Calculated properties

crystal	space group	functional	remark	energy relative to the P4/nmm phase [meV/atom]
ZrS	P63mc	PBEsol	-	428.8
nickel titanium	R$\bar{3}$m	HSE06	doubtful: it includes the strain energy of another functional's geometry	196.0